Formula	Symmetry	System	Theory	Remark	Result
gas-phase dissociation ZnH(SMe) → ZnH + SMe	-	-	B2GP-PLYP-D3(BJ)//ωB97X-D3(BJ)	not checked against measurements	BDE at 0 K 3.32 eV
amorphous In-Ga-Zn oxide (In:Ga:Zn = 1:3:2)	-	O atom (bonded to 2 In and 1 Ga; 3.48 Å from the defect) at interstitial H (charge -1; as a hydroxyl; nearest metals Zn at 2.2 Å, Ga at 2.5 Å, Ga at 2.7 Å, In at 2.8 Å and Ga at 3.0 Å)	DFT-r2SCAN	such values missed their lab check; a learned potential made the glass; it may ionize in a larger cell; metals trap two of the electrons, and in HSE06 such forms are almost never as stable as charge +1; includes a lasting rearrangement of the glass	¹⁷O NMR quadrupolar coupling parameter C_Q 5.25 MHz; asymmetry parameter η of the electric field gradient tensor 0.31
rutile titanium dioxide	No. 136	interstitial Mo	DD-RSH-CAM	a lower state may be missing; the guest may have taken a host atom's site; an unsure finite-size correction; this method missed its lab check on levels	zero-phonon line energy E$_{ZPL}$ for capture of a hole by the defect with charge +5 2.50 eV; d$_{FC}$ (hole capture, initial charge state +5) 0.92 eV; mean phonon energy ħω for hole capture at q = +5 73 meV; classical activation energy for non-radiative capture of a hole by the defect with charge +5 0.68 eV; peak emission energy E$_{em}$ for hole capture at charge +5 (if radiative) 1.58 eV; spectral width of the emission at T = 300 K (h⁺ capture, initial q = +5) 0.65 eV
am-Al$_2$O$_3$ with a surface F concentration of 7.2 at./nm²	-	Ga atom (in C2H6Ga; bonded to 2 C, and to F of the surface) of reacted GaMe3 (split into C2H6Ga (on F) and CH3 (on Al)), θ = 0.90 nm⁻²	r²SCAN+rVV10	one small patch, and a learned potential made the glass; the surface is metastable, as it has a lower form; other products may be lower	d(Ga–C) 1.92 Å; Ga–F(surf) bond length 1.96 Å; vertical distance above the highest heavy atom of the adsorbate-free surface 0.7 Å
interstitial H near the interface of SiO2 on the polar faces of 4H-SiC	-	2.0 Å into the amorphous SiO2 from interface 2, the C face, (000-1), of 4H-SiC against SiO2, bonded to 1 O at charge +1, bonded to 1 C at charge -1	DFT-r2SCAN	one site in one model; a metastable level in HSE06; the H stays a proton, with its electrons on the stack's own atoms; the same calculation in HSE06 missed its lab check	E(+1/0) − E$_V$ in terms of the 4H-SiC valence band edge 0.86 eV
amorphous InGaZnO$_4$ with OH (rearranged, 3.4 HCl adsorbed per nm²)	-	1.16 nm^2 surface supercell	r²SCAN+rVV10	a rebuilt layer, which a real surface needn't reach; one patch of a glass that a learned potential made	q_Cl from Bader charge analysis, averaged over added Cl with 1 Zn in the first coordination shell -0.69 e; d(Cl-Zn), mean for added Cl bonded to 1 Zn 2.282 Å
gas-phase dissociative ionization e⁻ + SiMe3(OtBu) → SiMe2(OtBu)⁺ + CH3 + 2 e⁻	-	-	r²SCAN-D4//ωB97X-D3(BJ)	not checked against measurements	E$_{th}$ (thermochemical, 0 K) 9.45 eV
one H2 molecule on free-standing pristine monolayer 1H-TaS2	-	-	optB86b-vdW on rev-vdW-DF2 geometries	r2SCAN+rVV10 missed its lab check on the few such cases measured; the molecule can also react with the sheet	ΔE$_{ads}$ in the physisorption well (negative when bound) -0.069 eV
amorphous indium gallium zinc oxide with an atomic ratio of In:Ga:Zn = 2:1:1	-	In atom (bonded to 5 O and 1 H; to 6 O without the defect; 2.26 Å from the defect) at an O vacancy holding two H (charge +2; as one H on metal and a hydroxyl; the missing O was bonded to 4 In; nearest metals In at 2.0 Å, In at 2.3 Å, In at 2.4 Å, In at 2.7 Å and In at 3.6 Å)	DFT-r2SCAN	such values missed their lab check, which had only other elements; a learned potential made the glass	¹¹⁵In NQCC (C_Q) 301 MHz; asymmetry parameter η of the electric field gradient tensor 0.59
rutile MgF2	P42/mnm	P on F's site	r²SCAN with HSE06 band edges	an unsure finite-size correction; such peaks were too low in GaN	peak photon energy emitted if electron capture by the +2 charge state is radiative 1.75 eV
amorphous indium gallium zinc oxide with an atomic ratio of In:Ga:Zn = 2:1:2	-	In atom (neighbours O at 2.12, 2.14, 2.20 and 2.38 Å; H at 1.74 Å; nearest metal Zn at 3.10 Å; 1.74 Å from the defect) at an O vacancy holding one H (charge -1; as H on metal; the missing O was bonded to 3 In; nearest metals In at 2.1 Å, In at 2.1 Å, In at 2.2 Å, Ga at 3.3 Å and In at 3.3 Å)	r²SCAN ΔSCF	not checked against measurements; a learned potential made the glass; metals trap two of the electrons, and in HSE06 such forms are almost never as stable as charge +1; without the cell's charged background, about 0.2 eV higher per unit of positive charge	In 3d XPS binding energy shift vs. the mean over In atoms in the defect-free film -0.12 eV
α-cristobalite SiO2(101) with 4.9 single silanols per nm²	-	N atom (in C12H34HfN4; bonded to H, 2 C and Hf; donating an H bond to O; N-C 1.48 to 1.49 Å, N-Hf 2.41 Å) of reacted Hf(NEtMe)4 (turned into C12H34HfN4 (with H2 from the slab, on O)), coverage 0.61 per nm²	HSE06 ΔSCF on r²SCAN+rVV10 geometries	its lab check passed, but had no case like this; other products may be lower	nitrogen 1s ionisation energy referred to the adsorbate-free surface's vacuum level after calibration against a single measured line 405.83 eV
5-atom iridium nucleus on the surface of monolayer MoTe$_2$	-	most stable configuration found, no reaction with the surface	DFT-PBEsol	the same calculation in r2SCAN+rVV10 missed its lab check; rests on an intact structure that is metastable against reacting with the surface	ΔE for detaching one adatom to infinite separation on the surface 1.81 eV; E_3 + E_2 − E$_N$ (adsorbed clusters, N the total number of atoms) 3.61 eV
the gas-phase reaction AlMe2(nBu) → AlMe2 + nBu	-	-	a collision-limit estimate on ωB97M(2)//PBE0-D3(BJ)	not checked against measurements	upper limit of log10 k∞ (k∞ in s⁻¹) at 200 °C -16.9; upper limit of log10 k∞ (k∞ in s⁻¹) at 300 °C -10.5; upper limit of log10 k∞ (k∞ in s⁻¹) at 400 °C -5.9
a free-standing (100) film of 6 cation layers cut from monoclinic (P21/c) ZrO2	-	with 1 HF taken up on each face per 28 Å² cell	LDA on r²SCAN+rVV10 geometries	not checked against measurements; sensitive to the arrangement of H	unsigned vacuum potential jump ΔV$_{vac}$ between opposite faces 0.00 eV
gaseous GeH3(SiH3)	-	name: (silyl)germane	PBE0-D3(BJ)//ωB97X-D3(BJ)	-	ionisation energy (vertical) 10.36 eV
amorphous In-Ga-Zn oxide (In:Ga:Zn = 1:3:6)	-	O atom (bonded to 1 In, 1 Ga and 2 Zn; 3.83 Å from the defect) at an O vacancy (charge +2; the missing O was bonded to 1 In, 2 Ga and 1 Zn; nearest metals Zn at 2.3 Å, In at 2.6 Å, Ga at 2.8 Å, Ga at 2.9 Å and Ga at 3.1 Å)	LAK on r²SCAN geometries	such values missed their lab check; a learned potential made the glass	¹⁷O NMR quadrupolar coupling parameter C_Q 3.52 MHz
oxygen vacancy near the a-HfO$_2$/a-SiO$_2$ interface	-	1.2 Å into the a-HfO$_2$ from interface 1	TASK	one site in one model; a nearby site is lower; a lower state of another sort isn't counted; a lower structure may be missing; the same calculation in HSE06 missed its lab check	defect level (+2/0) above E$_V$ of a-HfO$_2$ 3.49 eV
B substituting for Si at the coincidence interface of Si-terminated CoSi2(111) with Si-terminated 3C-SiC(111)	-	substituting on the most compressed Si site, one solute atom per 1.10 nm², matched at 9:13 surface cells, rotated by 13.9°, SiC strained by 1.5% and 1.5%	DFT-r2SCAN	not checked against measurements; an idealized interface, with no sites tried inside the SiC	energy of the segregated solute minus that of the solute on a substitutional site in bulk CoSi$_2$ -0.02 eV
gaseous Si(OH)(OEt)	-	name: ethoxo(hydroxo)silicon	ωB97X-D3(BJ)	-	shortest distance from the central silicon atom to a ligand oxygen atom 1.634 Å; center-to-ligand d$_{max}$(Si–O) 1.669 Å; O-Si-O bond angle 101 °
decomposition of surface-bound CH$_3$C(O)CCCH$_2$ to CH$_3$CCCCH$_2$* and O* on Ru/Si-terminated CsCl-type RuSi (110)	-	-	r²SCAN+rVV10//rev-vdW-DF2	the same calculation in rev-vdW-DF2 missed its lab check	energy barrier for the surface reaction from the adsorbed initial state 1.17 eV
cubic cobalt aluminide	No. 221	freestanding [100]-oriented nanowire, 1.74 nm in diameter,, wire stoichiometry Al$_{30}$Co$_{30}$, 60 atoms in the 1D unit cell, temperature 300 K, axial current flow	r²SCAN on rescaled PBEsol geometries	not checked against measurements; the k-mesh may miscount a channel	ballistic electrical conductance for a chemical potential shift of -0.2 eV 18.2 G₀; ballistic electrical conductance for a chemical potential shift of -0.1 eV 15.5 G₀; ballistic electrical conductance for a chemical potential shift of +0.1 eV 14.4 G₀; ballistic electrical conductance for a chemical potential shift of +0.2 eV 15.9 G₀
SOCl$_2$ on NH-terminated TiN(111), with 1 ML NH in the next-layer N sites	-	1.08 intact molecules per nm²	vdW-DF2	an idealized termination; at best metastable, as a reacted form is lower in r2SCAN+rVV10; a bond of the surface opens	minimum O-Ti distance between adsorbate O and surface Ti 1.90 Å
clean p(2×2)-reconstructed Si$_{0.5}$Ge$_{0.5}$(100) surface with asymmetric dimers	-	reaction GeCl4 → GeCl3* + Cl*, simulation cell cross-section 1.22 nm²	r²SCAN+rVV10	not checked against measurements; one random arrangement of the alloy	reaction energy to the adsorbed products relative to the separated reactants (annealed surface) -3.09 eV